DFT results

formula  symmetry  case  theory  remark  result
α-cristobalite SiO2(101) with 4.9 single silanols per nm²  -  N atom (in C16H41HfN4; bonded to 2 C and Hf; N-C 1.46 Å, N-Hf 2.11 Å) of reacted Hf(NEt2)4 (turned into C16H41HfN4 (with H from the slab, on O)), coverage 0.61 per nm²  r2SCAN ΔSCF on r2SCAN+rVV10 geometries  not checked against measurements; other products may be lower  core-level N 1s binding-energy shift relative to N bonded to 2 C and Hf in gaseous Hf(NEt2)4 -0.53 eV; initial-state part of the N 1s shift (relative to N bonded to 2 C and Hf in gaseous Hf(NEt2)4) -0.01 eV
wurtzite AlN  #186  nearest-neighbor Ga_{Al}–Ga_{Al} pair, charge 0, atom: N with 2 Al at 1.87 Å and 2 Ga at 1.94 to 1.95 Å, 1.9 Å from the defect  HSE06 ΔSCF on r2SCAN geometries  such values missed their lab check  ΔBE(N 1s) vs. defect-free bulk 0.11 eV